Simulation summary

formula, method, remark, "step attachment energy at the ascending step edge, relative to the terrace (negative if bound to the step) [eV]"
"single Ir adatom at a B-type step on Ir(111) with 50% Ni in the edge row, at every other site", GGA-PBEsol, "the adatom is metastable, as it's lower once it enters or rearranges the surface; the added element's arrangement is assumed", -1.045
lone copper adatom at a close-packed step on Cu(100) whose edge has indium in every second site, GGA-PBEsol, "the adatom is metastable, as it's lower once it enters or rearranges the surface; the added element's arrangement is assumed", -0.472
W monomer at an A step (square microfacet) on Al(111), GGA-PBEsol, "the adatom is metastable, as it's lower once it enters or rearranges the surface", -1.896
"a single Mo adatom at a close-packed step, with Zn in every second site of its edge, of Mo(110)", GGA-PBEsol, "the adatom is metastable, as it's lower once it enters or rearranges the surface; the added element's arrangement is assumed", -0.684